Q: What does LDA give for Sr₄AsBiO in I4mm (remark: doubtful)?
A: The effective mass of electrons is 0.22 m0.

Q: What does AM05 give for LaPO₃ in R3m (remark: doubtful)?
A: The effective mass of electrons is 2.41 m0.

Q: What does r2SCAN+D4 give for CaCdOS in P6₃mc?
A: The effective mass of electrons is 0.29 m0.

Task: estimate the r²SCAN result for NaGaSnS₄ in I4̄.
Answer: effective mass of electrons 0.42 m0

Task: estimate the HSE result for ordered Ba₀.₅Sr₀.₅CaZnTe₃ in Amm2.
Answer: effective mass of electrons 0.35 m0

Q: What does GGA-PBEsol give for Ti₃Pt₃Ge₂Si in I4̄m2 (remark: doubtful)?
A: The effective mass of electrons is 0.53 m0.

Q: What does SG4 give for Cs₃VO₄ in Imm2?
A: The effective mass of electrons is 0.67 m0.

Q: What does HLE16 give for LiZnP in P63mc?
A: The effective mass of electrons is 0.27 m0.

Q: What does GGA-PBEsol give for Mg₆Se₂TeS₃ in P1?
A: The effective mass of electrons is 0.21 m0.

Task: estimate the HSE result for YSi2TaO8 in I-4m2.
Answer: effective mass of electrons 1.94 m0

Task: estimate the LAK result for Mg₄NbPN₆ in Cm (remark: doubtful).
Answer: effective mass of electrons 1.06 m0

Q: What does r²SCAN give for ordered AlAs₀.₂₅Sb₀.₇₅ in P4̄m2?
A: The effective mass of electrons is 0.21 m0.

Q: What does GGA-PBEsol give for ScTi2TaO8 in I-4m2?
A: The effective mass of electrons is 1.01 m0.

Q: What does GGA-PBEsol give for TlTaF₆ in R3̄ (remark: doubtful)?
A: The effective mass of electrons is 2.99 m0.

Task: estimate the r2SCAN+D3(BJ)-ATM result for K₃Na₃Sb₂AsH₃ in R3.
Answer: effective mass of electrons 0.27 m0

Q: What does r²SCAN give for ordered In₀.₂Ga₀.₂Al₀.₆N in R3m?
A: The effective mass of electrons is 0.26 m0.

Q: What does LDA give for Na2ZnHfSeS3 in Cm?
A: The effective mass of electrons is 0.63 m0.

Task: estimate the GGA-PBEsol result for NaCdTeI in R3m.
Answer: effective mass of electrons 0.34 m0

Task: estimate the r2SCAN+D3(BJ)-ATM result for Cs₂Na₃LiF₆ in C2.
Answer: effective mass of electrons 0.53 m0

Q: What does GGA-PBEsol give for ordered KGaSTe₀.₅Se₀.₅ in Pm?
A: The effective mass of electrons is 0.29 m0.

Q: What does r²SCAN give for Cu₂HgSiSTe₃ in Cm (remark: doubtful: the gap is so narrow that the bands may be inverted)?
A: The effective mass of electrons is 0.16 m0.

Task: estimate the r²SCAN result for BaAs₂Sb in C2/m.
Answer: effective mass of electrons 0.32 m0

Task: estimate the HSE result for HfZr₂S₃Se₃ in P3m1.
Answer: effective mass of electrons 0.61 m0

Task: estimate the r²SCAN result for ordered Na₀.₅Cs₀.₅SrCl₃ in R3.
Answer: effective mass of electrons 0.45 m0

Q: What does r²SCAN give for Na3InI5Cl in P1?
A: The effective mass of electrons is 0.65 m0.

Task: estimate the GGA-PBEsol result for SrMg₂As₂ in I4/mmm (remark: doubtful: the gap is so narrow that the bands may be inverted).
Answer: effective mass of electrons 0.24 m0

Q: What does r²SCAN give for MgAgGaTe3 in Cm?
A: The effective mass of electrons is 0.13 m0.

Task: estimate the r²SCAN result for KLiGeCl6 in F-43m.
Answer: effective mass of electrons 0.47 m0

Q: What does rVV10 give for BiSeI in C2/m?
A: The effective mass of electrons is 0.18 m0.

Task: estimate the r²SCAN result for ordered LiGaSe₀.₅S₁.₅ in C2.
Answer: effective mass of electrons 0.35 m0

Task: estimate the MS1 result for Ba₂SnF₈ in C2/m.
Answer: effective mass of electrons 0.81 m0

Task: estimate the rVV10 result for ordered AsSeI₀.₂₅Br₀.₇₅ in Cm.
Answer: effective mass of electrons 0.21 m0